DFT results

We ran HSE on Ag at the Hf position in monoclinic HfO2 (charge +2, spin 1/2, about C1 symmetry, nucleus: Hf with 7 O at 2.02 to 2.24 Å, 2.15 Å from the atom with the most spin) (remark: the isotropic part lacks core polarization) and found that its ¹⁷⁷Hf principal hyperfine coupling constant (smallest in magnitude) is -17.5 MHz, its principal component of A(¹⁷⁷Hf) with the second-largest magnitude is -18.7 MHz and its ¹⁷⁷Hf A-tensor eigenvalue of largest magnitude is -19.8 MHz.
We ran HSE06 (partly with r2SCAN force constants) + T-matrix on Sb at the Si position in 3C-SiC (charge state +1) (remark: not checked against measurements; the defect's scattering is probably a little low; a charged defect's resonance can depend on the cell's size; from a small supercell, whose images affect the defect strongly) and found that its ν_res, lowest resonant scattering frequency of phonons, sharp or broad, from phase shifts is 5.1 THz.
We ran r2SCAN-D4//ωB97X-D3(BJ) on the bimolecular gas-phase exchange GaH2(CH3) + AlH3 → GaH3 + AlH2(CH3) (remark: not checked against measurements; the saddle lies below the separated products) and found that its enthalpic barrier at 298 K from infinitely separated reactants along the singlet reaction path is -57.1 kJ/mol.
We ran HSE06 + transition-state theory with a kT/h prefactor on an O vacancy in the interfacial region of orthorhombic HfO2(100) on amorphous SiO2 (5.8 Å into the orthorhombic HfO2 from interface 1, total charge +1, reaction: H in the O vacancy → the vacancy + H on a nearby anion) (remark: one path at one site in one model; not checked against measurements) and found that its log10(kf/s⁻¹) with zero-point energy correction at 125 °C is -23.8 and its log10(kf/s⁻¹) with zero-point energy correction at 400 °C is -8.6.
We ran HSE on Fe at the Mg position in MgO (spin magnetic moments of 5 and 4 μB in charge states +1 and 0, respectively) (remark: such values missed their lab check) and found that its emission bandwidth at 0 K for hole capture by a center of charge 0 is 0.72 eV.
We ran r2SCAN+rVV10 on a vacuum-separated Hf0.5Zr0.5O2 (211) slab containing 5 cation planes and constructed from the antipolar orthorhombic structure (space group Pbca) (indices for lattice parameters 10.0, 5.2 and 5.1 Å, cation planes alternately Hf and Zr, ε_biaxial = +3%, pristine surfaces) (remark: not checked against measurements; it may have no barrier to the lower form; only metastable) and found that its average bond length in cation layer 1 from the surface with the higher vacuum level is 2.086 angstrom, its average bond length in cation layer 2 from the surface with the higher vacuum level is 2.146 angstrom, its average bond length in cation layer 3 from the surface with the higher vacuum level is 2.159 angstrom, its average bond length in cation layer 4 from the surface with the higher vacuum level is 2.147 angstrom and its average bond length in cation layer 5 from the surface with the higher vacuum level is 2.093 angstrom.
When the dissociation step SiH3CH3(a) → CH3(a) + SiH3(a) on the Si-terminated NbSi2(10-12) slab with extra Si preadsorbed at an areal density of 13.7 nm⁻² (lateral cell area: 1.53 nm²) is calculated with RPBE//rev-vdW-DF2 (remark: the layer has a lower arrangement that the search missed; the reactant is unbound in this method, so this means little), the forward activation barrier from the adsorbed reactant is 1.86 eV.
When the loss of the CH3CH(CH2)NCHCHNCH(CH3)CH3 ligand from Ni(CH3CH(CH2)NCHCHNCH(CH3)CH3)* to give Ni* + CH3CH(CH2)NCHCHNCH(CH3)CH3* on the Al termination of NiAl(100) is calculated with rev-vdW-DF2 (remark: this method missed its lab check), the forward activation barrier from the adsorbed reactant is 1.04 eV.
When substitutional Y solute on the B site at a coherent (111) twin boundary in BAs (F-43m) (rotational twin, charge state 0) is calculated with PBEsol on rescaled r2SCAN geometries (VASP) (remark: not checked against measurements), the E_seg at the site nearest the fault plane, negative for binding is 0.048 eV and the segregation energy at the lowest-energy site near the fault (negative = bound) is -0.200 eV.
When non-polar orthorhombic (Pbcn) Hf0.5Zr0.5O2 with S on 6.25% of the anion sites (zero stress, one Hf16Zr16O60S4 special quasirandom structure (SQS)) is calculated with r2SCAN+rVV10 (remark: not checked against measurements), the smallest pseudocubic lattice constant is 5.053 angstrom, the bpc (apc ≤ bpc ≤ cpc) is 5.235 angstrom and the largest pseudocubic lattice parameter is 5.686 angstrom.
When a (V_As + 2H) defect near the Al2O3/In0.5Ga0.5As(001) interface with cation termination of the In0.5Ga0.5As (2.0 Å into In0.5Ga0.5As from interface 1 (cation-terminated top (001) face of In0.5Ga0.5As, in contact with Al2O3)) is calculated with HISS (remark: one site in one model; includes a wider rearrangement of the stack; not checked against measurements), the passivation energy ΔE_pass w.r.t. molecular H2 at EF − E_VBM = Eg/2 in In0.5Ga0.5As (< 0 if exothermic) is 0.09 eV.
We ran HSE on Se at the O position in monoclinic ZrO2 (O site surrounded by 3 Zr atoms averaging 2.09 Å away, m_tot(q = +3) = 1 μB, m_tot(q = +2) = 0 μB) (remark: it has rearranged away from the named sites; one charge is never the lowest (negative U); such values missed their lab check) and found that its Franck–Condon energy EFC in final charge state +3, from the ground-state geometry of initial charge state +2 is 0.95 eV, its electron–phonon coupling strength (Huang–Rhys factor) in charge state +3, from the geometry of charge state +2 is 24, its energy of the effective phonon mode at charge +3, 1D configuration coordinate for the +3/+2 transition is 33 meV, its Franck–Condon energy EFC in final charge state +2, from the ground-state geometry of initial charge state +3 is 1.03 eV, its electron–phonon coupling strength (Huang–Rhys factor) in charge state +2, from the geometry of charge state +3 is 27 and its energy of the effective phonon mode at charge +2, 1D configuration coordinate for the +3/+2 transition is 32 meV.
When Mn migration by the vacancy mechanism in Ti2AlN (P63/mmc) (on Al's site, paired with a vacancy of Al) is calculated with PBEsol on r2SCAN geometries (remark: the same calculation in r2SCAN missed its lab check; diffusion in real samples may be far faster), the activation energy of diffusion with equilibrium vacancies, referenced to bulk Al is 4.00 eV.
When a Zn atom (bonded to 4 O; 3.94 Å from the defect) at interstitial H (charge -1; as a hydroxyl; nearest metals Zn at 2.7 Å, In at 2.7 Å, Zn at 2.8 Å, Zn at 3.1 Å and Zn at 3.1 Å) in indium zinc oxide (amorphous, 1 In per 2 Zn) is calculated with r²SCAN (remark: not checked against measurements; a learned potential made the glass; it may ionize in a larger cell; metals trap two of the electrons, and in HSE06 such forms are almost never as stable as charge +1; includes a lasting rearrangement of the glass; without the cell's charged background, about 0.2 eV higher per unit of positive charge; with the core hole its sign may differ), the initial-state Zn 1s binding energy relative to the average for zinc in the defect-free film is -0.13 eV and the Zn 1s binding energy shift in the initial-state approximation, relative to the same atom without the defect is -0.37 eV.
When the complex formed by an interstitial H atom and a Ga-on-As antisite in GaAs (charge 0, spin 1/2, about Cs symmetry, nucleus: Ga with 4 As at 2.45 to 2.47 Å, 6.22 Å from the atom with the most spin, mean of 2 alike) is calculated with DD-PBE0 on HSE06 geometries (remark: the isotropic part lacks core polarization), the Fermi contact term for ⁶⁹Ga is 29.2 MHz and the ⁶⁹Ga anisotropic hyperfine parameter b (A∥ = a + 2b) is 5.55 MHz.
When vacancy-mediated migration of Sn in HfC (Fm-3m) (replacing hafnium, with a hafnium-site vacancy as its partner) is calculated with optB86b-vdW on r2SCAN geometries (remark: not checked against measurements; a lower resting form isn't counted), the vacancy–solute binding energy, positive for attraction is 1.51 eV.